Calculated properties

free-standing (011) slab of monoclinic (P21/c) HfO₂ with 8 cation layers, with 3 HF taken up on each face per 37 Å² cell; LDA on r²SCAN+rVV10 geometries (remark: not checked against measurements; sensitive to the arrangement of H); absolute value of the vacuum-level discontinuity across the film 0.00 eV
a free-standing (100) film of 6 cation layers cut from antipolar orthorhombic (Pbca) ZrO2, indexed on a 10.1 × 5.3 × 5.1 Å cell, with 4 H2O taken up on each face per 27 Å² cell; r²SCAN on r²SCAN+rVV10 geometries (remark: not checked against measurements; some molecules are loosely bound and turn easily; sensitive to the arrangement of H); absolute value of the vacuum-level discontinuity across the film 0.01 eV